* Ta5Cu4Ge4 (space group P-1), neutral Ta-on-Cu antisite, 26-atom cell, from the pure elements: HSE06 hybrid DFT (remark: doubtful: it includes the strain energy of another functional's geometry) defect formation enthalpy ΔHf 1.61 eV